Simulation summary

C11H12F2N4O3 (P21) was studied in r²SCAN+rVV10 shifted to the HSE06 gap, where its b-axis refractive index at 589 nm equals 1.65, its refractive index along a* (λ = 589 nm) equals 1.68 and its index of refraction along c at a wavelength of 589 nm equals 1.91. LaNb₂O₆Cl (Pnma) was studied in r²SCAN shifted to the HSE06 gap, where its index of refraction for a-polarized light (589 nm) equals 2.21, its b-axis refractive index at 589 nm equals 2.20 and its index of refraction along c at a wavelength of 589 nm equals 2.25. AgPb₂Br₅ (C2/c) was studied in r²SCAN shifted to the HSE06 gap + SOC, where its b-axis refractive index at 589 nm equals 2.50, its refractive index at 589 nm for light polarized at 36° to a equals 2.55 and its n at 589 nm along the indicatrix axis 30° from the crystallographic c axis equals 2.63. KCoRhCl₆ (C2) was studied in r²SCAN+U+rVV10 shifted to the HSE06 gap, where its index of refraction along c at a wavelength of 589 nm equals 1.88, its index of refraction for a-polarized light (589 nm) equals 1.95 and its b-axis refractive index at 589 nm equals 1.95. Within r²SCAN+rVV10 shifted to the HSE06 gap, Rb₅NdO₄ (Pmmn) is found to have an index of refraction for a-polarized light (589 nm) of 1.77, a b-axis refractive index at 589 nm of 1.76 and an index of refraction along c at a wavelength of 589 nm of 1.74. Pd(PO₄)(OH) (P1̄) was studied in r²SCAN shifted to the HSE06 gap, where its index of refraction at 15° to the b-axis for a wavelength of 589 nm equals 2.51, its refractive index at 589 nm for light polarized at 16° to a equals 2.57 and its n at 589 nm along the indicatrix axis 17° from the crystallographic c axis equals 2.66. Within r²SCAN+rVV10 shifted to the HSE06 gap, RbLuMnS₃ (Cmcm) is found to have an index of refraction for a-polarized light (589 nm) of 2.34, a b-axis refractive index at 589 nm of 2.13 and an index of refraction along c at a wavelength of 589 nm of 2.38. Within r²SCAN shifted to the HSE06 gap, Na₂YbWO₄(PO₄) (Ibca) is found to have an index of refraction for a-polarized light (589 nm) of 1.61, a b-axis refractive index at 589 nm of 1.65 and an index of refraction along c at a wavelength of 589 nm of 1.62. Tl2PbMnCl6 (P-1) was studied in r²SCAN+U+rVV10 shifted to the HSE06 gap, where its refractive index at 589 nm for light polarized at 31° to a equals 2.05, its index of refraction at 9° to the b-axis for a wavelength of 589 nm equals 2.06 and its n at 589 nm along the indicatrix axis 57° from the crystallographic c axis equals 2.10. Within r²SCAN shifted to the HSE06 gap, Ba₂Bi₂Si₄O₁₃ (C2/c) is found to have a refractive index at 589 nm nearly normal to the bc plane of 1.86, a n at 589 nm along the indicatrix axis 4° from the crystallographic c axis of 1.89 and a b-axis refractive index at 589 nm of 1.89. Within r²SCAN shifted to the HSE06 gap, Rb₂PuF₇ (C2/c) is found to have a n at 589 nm along the indicatrix axis 14° from the crystallographic c axis of 1.64, a b-axis refractive index at 589 nm of 1.69 and a refractive index at 589 nm for light polarized at 50° to a of 1.72. BiNbO4 (I41/a) was studied in r²SCAN shifted to the HSE06 gap + SOC, where its ordinary index no at 589 nm (E ⊥ c) equals 2.55 and its index of refraction along c at a wavelength of 589 nm equals 2.41. La₄V₅Si₄O₂₂ (P1̄) was studied in r²SCAN+U shifted to the HSE06 gap, where its index of refraction at 39° to the b-axis for a wavelength of 589 nm equals 1.51, its refractive index at 589 nm for light polarized at 17° to a equals 1.78 and its 589 nm index of refraction with vibration direction nearly normal to (001) equals 2.01. Within r²SCAN+rVV10 shifted to the HSE06 gap, C₉H₁₉B₁₀N (P1̄) is found to have an index of refraction at 47° to the b-axis for a wavelength of 589 nm of 1.72, a n at 589 nm along the indicatrix axis 47° from the crystallographic c axis of 1.85 and an index of refraction at 43° to the b-axis for a wavelength of 589 nm of 1.90. RbBaPS4 (Pnma) was studied in r²SCAN+rVV10 shifted to the HSE06 gap, where its index of refraction for a-polarized light (589 nm) equals 2.11, its b-axis refractive index at 589 nm equals 2.14 and its index of refraction along c at a wavelength of 589 nm equals 2.12. Within r²SCAN+rVV10 shifted to the HSE06 gap, C₁₁H₁₁N₅O₅ (P1̄) is found to have an index of refraction at 38° to the b-axis for a wavelength of 589 nm of 1.54, a n at 589 nm along the indicatrix axis 38° from the crystallographic c axis of 2.05 and a refractive index at 589 nm for light polarized at 25° to a of 2.09.